Simulation summary

* clean (0001) face of Al₂O₃ in the alpha phase, F atom (bonded to Si, and to Al of the surface; F-Si 1.89 Å, F-surface Al 1.76 Å) of intact adsorbed SiF4, adsorbate coverage of 0.73 per nm²: r²SCAN ΔSCF on r²SCAN+rVV10 geometries (remark: its lab check passed, but had no case like this; partly dissociated, with a bond stretched by over 18%; a bond of the surface opens) F 1s core-level binding energy (CLBE, from the surface's pre-adsorption vacuum level, aligned to one measured peak) 692.15 eV
* monoclinic HfO₂(-111) fluorinated to 18.3 F atoms/nm², surface F atom (bonded to Hf, and to Al of the adsorbate; 0.4 Å below the adsorbate-free surface's top heavy atom) beside reacted AlMe3 (split into CH3Al (on F) and C2H6 (with no bond to the surface)), adsorbate coverage of 0.76 per nm²: r²SCAN ΔSCF on r²SCAN+rVV10 geometries (remark: its lab check passed, but had no case like this; the surface is metastable, as it has a lower form; other products may be lower; less sure, as electrons probably drifted into a level that the hole pulls down) F 1s core-level binding energy (CLBE, from the surface's pre-adsorption vacuum level, aligned to one measured peak) 693.31 eV